Task: estimate the HSE06 (relaxed in HSE06) result for Cl on O's site in amorphous In-Ga-Zn oxide (In:Ga:Zn = 4:1:1) (at an O site originally bonded to In at 2.12 Å, In at 2.15 Å, In at 2.17 Å, In at 2.20 Å) (remark: a learned potential made the glass; not checked against measurements; one site in one model; includes a lasting rearrangement of the glass).
Answer: reaction energy of filling the O vacancy (negative if favourable) (from ½Cl2, charge 0 when empty and +1 when filled, Fermi level at the conduction band minimum) -1.91 eV and reaction energy of filling the O vacancy (negative if favourable) (from ½Cl2, charge +2 when empty and +1 when filled, Fermi level at the conduction band minimum) -0.80 eV

Task: estimate the HISS result for F-doped amorphous Ga-Zn-O (one F_O, Ga:Zn = 1:1) (at an O site originally bonded to Ga at 1.86 Å, Ga at 1.87 Å, Zn at 1.93 Å) (remark: a learned potential made the glass; not checked against measurements; one site in one model).
Answer: reaction energy of filling the O vacancy (negative if favourable) (from ½F2, charge 0 when empty and +1 when filled, Fermi level at the conduction band minimum) -3.81 eV and reaction energy of filling the O vacancy (negative if favourable) (from ½F2, charge +2 when empty and +1 when filled, Fermi level at the conduction band minimum) -5.71 eV

Task: estimate the HISS result for N-doped amorphous In-Zn-O (one N_O, In:Zn = 5:1) (at an O site originally bonded to In at 2.04 Å, In at 2.07 Å, In at 2.11 Å) (remark: a learned potential made the glass; not checked against measurements, and a related check on crystals missed; one site in one model; includes a lasting rearrangement of the glass).
Answer: reaction energy of filling the O vacancy (negative if favourable) (from ½N2, charge 0 when empty and -1 when filled, Fermi level at the conduction band minimum) 1.33 eV and reaction energy of filling the O vacancy (negative if favourable) (from ½N2, charge +2 when empty and -1 when filled, Fermi level at the conduction band minimum) 0.88 eV